Mn$_{3}$Fe$_{2}$Ge$_{3}$ (space group P6$_{3}$/mcm), H interstitial
functional: r2SCAN
single-atom hydrogen binding energy in the host: -0.24 eV
effective volume of one added hydrogen atom: -1.2 Å3
H-induced change in net cell magnetic moment (one atom added): -0.92 μ_B
net moment loss −ΔM on addition of one H atom: 0.92 μ_B

Ba$_{2}$AlTaO$_{6}$ (barium aluminum tantalate) (space group Fm$\bar{3}$m)
functional: HSEsol
computed E$_{g}$^dir: 5.22 eV
computed band gap with SOC: 5.13 eV
mass density: 7.80 g/cm^3
decomposition energy (negative if stable): -24 meV/atom

B2 VRu (space group Pm$\bar{3}$m)
functional: r2SCAN
net magnetic moment μ: 0.40 μB/atom

KNdCuWO$_{6}$ (space group P2$_{1}$)
functional: HSE06
remark: 4f levels left out
computed E$_{g}$^dir: 3.77 eV

SnSb3S3Br5 (space group P1)
functional: r²SCAN+rVV10
net magnetic moment μ: 0.00 μB/atom

Ba4PdPt3Si4 (space group P1)
functional: r2SCAN
net magnetic moment μ: 0.00 μB/atom

AgZnF7 (space group Imma)
functional: r²SCAN+rVV10
ΔH$_{f}$: -1.42 eV/atom

V$_{4}$TcRu (space group Cmmm)
functional: r2SCAN
ΔH$_{f}$: -0.40 eV/atom

RhIn$_{2}$Sn (101) surface (space group P4$_{2}$/mnm)
functional: r²SCAN+rVV10
work function Φ: 4.40 eV

CsSr$_{3}$Pd$_{8}$Ge$_{2}$As$_{6}$ (space group P4/mmm)
functional: PBEsol
mass density: 7.34 g/cm^3
decomposition energy (negative if stable): 54 meV/atom
D(E$_{F}$): 0.50 per eV per atom

ordered Sr$_{0.2}$Ca$_{0.8}$O (space group I4/m)
functional: r2SCAN
mass density: 3.76 g/cm^3
decomposition energy (negative if stable): 24 meV/atom
cohesive energy E$_{c}$: 5.58 eV/atom

Sr$_{3}$Y$_{68}$U$_{2}$Mo$_{11}$O$_{144}$ (space group P$\bar{1}$)
functional: r2SCAN
net magnetic moment μ: 0.00 μB/atom

CaLaSiO3N (space group Pnma)
functional: HSE06
net magnetic moment μ: 0.00 μB/atom

Zr$_{3}$PbB$_{5}$ (space group P$\bar{6}$m2)
functional: r2SCAN
ΔH$_{f}$: -0.89 eV/atom

MgCd$_{2}$ZnS$_{4}$ (space group Pc)
functional: the study of doping limits (r²SCAN, against HSE06's band edges)
E$_{F}$ − E$_{V}$ at the p-type doping limit: 0.11 eV
n-type pinning energy below the CBM: -0.33 eV

ordered Ge$_{0.125}$Si$_{0.875}$ (space group P$\bar{4}$3m), neutral Si-site vacancy
functional: r²SCAN with the RPA's correction
energy to create a vacancy of the most electropositive constituent (RPA-corrected): 4.04 eV

CuVS$_{3}$ (space group C222$_{1}$)
functional: r2SCAN
net magnetic moment μ: 0.00 μB/atom

BaNb$_{2}$O$_{6}$ (barium metaniobate) (space group P4), H interstitial
functional: r²SCAN, against HSE06's band edges
formation energy of H_i⁺ at the VBM relative to H$_{2}$ gas: -2.73 eV

La$_{7}$O$_{7}$(O$_{3}$)(O$_{2}$)$_{3}$ (space group Cm)
functional: r2SCAN
volume: 15.5 Å³ per atom

ordered Mg$_{0.9375}$Cd$_{0.0625}$O (space group R$\bar{3}$m)
functional: HSE06
computed band gap with SOC: 4.20 eV
mass density: 4.00 g/cm^3
decomposition energy (negative if stable): 15 meV/atom

NaCu$_{3}$Zr$_{2}$O$_{6}$ (0001) surface (space group P6$_{3}$/mcm)
functional: r2SCAN
surface energy: 1.07 J m-2

ZrIr2Pt (space group P4/mmm)
functional: r2SCAN
net magnetic moment μ: 0.00 μB/atom

TiCoAs (space group P$\bar{6}$2m)
functional: r2SCAN
net magnetic moment μ: 0.00 μB/atom

Zr$_{20}$Sb$_{12}$N$_{3}$Br (space group P$\bar{3}$1m)
functional: r2SCAN
net magnetic moment μ: 0.00 μB/atom

InPaO$_{3}$ (space group R3m)
functional: r²SCAN+rVV10
net magnetic moment μ: 0.00 μB/atom

KTiO(OH)$_{3}$ (3$\bar{1}$$\bar{2}$1) surface (space group R$\bar{3}$)
functional: r2SCAN
remark: perhaps lowered by a distortion
surface energy: 0.31 J m-2

Th5Si3 (space group P63/mcm)
functional: r2SCAN
ΔH$_{f}$: -0.56 eV/atom

NaNbN$_{2}$ (space group P2/c)
functional: HSE06
ΔH$_{f}$: -0.86 eV/atom

AlP (aluminum phosphide) (space group P2/m)
functional: DD-r²SCANH
computed bandgap: 2.18 eV
observed: AlP (F-43m): band gap = 2.45 eV (300 K, indirect)

NaTaTe$_{2}$ (space group P2$_{1}$/m)
functional: r²SCAN+rVV10
ΔH$_{f}$: -0.63 eV/atom

Ba4Te3 (space group R-3m)
functional: r²SCAN+rVV10
ΔH$_{f}$: -1.77 eV/atom

TbEr$_{3}$Br$_{6}$ (space group P2/m)
functional: r²SCAN+rVV10
mass density: 5.61 g/cm^3
decomposition energy (negative if stable): 25 meV/atom